Simulation summary

compound, space group, system, functional, remark, a_iso(¹⁴N) [MHz], ¹⁴N anisotropic hyperfine constant b (A∥ = a + 2b) [MHz], ¹⁴N nuclear quadrupole coupling constant [MHz], ηQ, spin-up minus spin-down electron count in the atom's Voronoi cell [electrons], integrated s spin density inside the atomic PAW sphere [electrons]
beta-Si3N4, P63/m, "As on N's site, charge +1, spin 1/2, on the N site with 3 Si at a mean 1.73 Å, about C3h symmetry, nucleus: N with 3 Si at 1.77 Å, 2.79 Å from the atom with the most spin, mean of 2 alike", HSE, this charge is never the stable one, 19.3, 6.06, -1.83, 0.00, 0.118, 0.008